DFT results

According to r2SCAN meta-GGA, Cr3Si-type trimolybdenum silicide has a density of states within about 0.4 eV of the Fermi energy of 0.462 states/eV per atom, a G_Hill of 140.9 GPa, a Young's modulus (Voigt–Reuss–Hill average) of 359.1 GPa, an elastic stiffness constant C11 of 497.4 GPa, an elastic stiffness constant C12 of 148.3 GPa and an elastic stiffness constant C44 of 122.1 GPa. In experiments on Mo3Si (Pm-3n), the Young's modulus is 294.2 GPa (293 K), the C11 is 505 GPa (single crystal, nanoindentation) and the C44 is 130 GPa (single crystal, nanoindentation).

According to HISS, Mg₃RuPd₂In₃ (space group P6̄2m, No. 189) has a calculated band gap of 0.0 eV.

At the Vashishta (force field) level, a (110)-oriented surface of indium monophosphide (InP) (10.4 Å film) shows a γ_surf of 0.6 J m-2. Experimentally, it has a surface energy of 0.86 J/m² ((110) face, fracture surface energy).

According to HSE06 hybrid DFT, CuGa₂PSe₂ (space group I4̄m2, No. 119) has a lattice constant a of 3.907 Å, a lattice parameter c of 16.94 Å, a density ρ of 5.034 g/cm³, a mean NN distance of 2.396 Å and an average distance d_avg from Se to the 4 nearest atoms of 2.430 Å.

At the HSE06 hybrid DFT level, a neutral Ga vacancy (site 2 of 4) in In4Ga4As3Sb5 (space group P1) (32-atom cell, from the pure elements) (remark: doubtful: it includes the strain energy of another functional's geometry) shows a formation enthalpy of 3.4 eV.

At the r2SCAN meta-GGA level, a (010)-oriented surface of Mg₂Pt₃Pd₈ (space group P1̄, No. 2) (5.9 Å film) shows a workfunction of 4.4 eV.

According to r2SCAN+D3(BJ), a 2D form of Sn₄GeS₄Se₆ (space group Cm, No. 8) (2 layers) has a cleaving energy of 0.3 J m-2.

According to r2SCAN meta-GGA, V_Pd× (site 2 of 2) in Pt₁₂Pd₃Ga (space group P4/mmm, No. 123) (32-atom cell, from the pure elements) has a formation enthalpy of 0.7 eV.